Calculations on tetragonal HgBeS$_{2}$ (I$\bar{4}$2d, No. 122) with AMSET without the carriers' screening of phonons (r2SCAN's bands fitted to HSE06's, with spin-orbit coupling) yield a μ$_{h}$ (AMSET, 600 K) of 4 cm²/Vs, an AMSET power factor S²σ at optimal hole doping at 600 K of 9.5 μW/(cm K²), a p-type Seebeck coefficient S (10¹⁹ cm⁻³, 600 K, AMSET) of 479 uV/K, a maximum p-type thermoelectric figure of merit at 600 K (assumed κ$_{L}$) of 0.39, a hole mobility μ$_{h}$ at 600 K along the second-highest-mobility axis (AMSET) of 4 cm²/Vs and a Fröhlich scattering rate for holes in the pristine material at 600 K of 364.0 per ps.
With r²SCAN, we obtain for orthorhombic HoWC$_{2}$ (Pnma, No. 62) a principal plasma energy ratio ħω_p,mid/ħω_p,max of 0.87, a solar absorptivity of a planar surface of 50 %, a luminous transmittance in daylight (200 nm film) of 0.00 %, a negative of the ratio of the real to the imaginary part of the permittivity at 555 nm of 0.00, a R at 555 nm of 47 % and a difference in %R between polarizations (λ = 555 nm) of 6 points.
With r2SCAN+rVV10, with independent particles, we obtain for hexagonal Pt$_{2}$Zn$_{3}$Sn$_{2}$ (P6$_{3}$/mmc, No. 194) a thin-film extinction coefficient (k) at λ = 248 nm of 2.05 and an index of refraction of the film at 248 nm of 1.79.
Calculations on Nd3Rh7Sb4 (C2/m) with r2SCAN, with independent particles yield a thin-film extinction coefficient (k) at λ = 365 nm of 2.33 and an index of refraction of the film at 365 nm of 2.36.